Simulation summary

Calculations on Zr3Mn8In in P3m1, No. 156 with DFT-r2SCAN yield a mean Bader basin volume (Zr) of 16.0 Å³, a mean Bader basin volume (Mn) of 16.1 Å³ and a mean Bader basin volume (In) of 21.4 Å³.
Calculations on ZrTiSi2 in Pmn2_1, No. 31 with DFT-r2SCAN yield an elastic constant (C44) of 99.4 GPa, an elastic constant (C55) of 92.0 GPa and an elastic constant (C66) of 148 GPa.
With DFT-r2SCAN, we obtain for La2NiIr4Ge3 in P-4m2, No. 115 a field gradient Vzz (La) of 2.18 ×10²¹ V/m², a field gradient's asymmetry (La) of 0.14, a quadrupole coupling size (La) of 10.9 MHz, a highest NQR line (La) of 2.32 MHz, a field gradient Vzz (Ni) of 0.06 ×10²¹ V/m² and a field gradient's asymmetry (Ni) of 0.00.
Calculations on cesium difluorophosphate in Pnma, No. 62 with DFT-r2SCAN yield a shear modulus of 6.8 GPa, a Young's modulus of 17.8 GPa, a Poisson ratio of 0.32, a density of 3.39 g/cm³, a hydrostatic bulk modulus of 15.0 GPa and a universal anisotropy index of 0.56.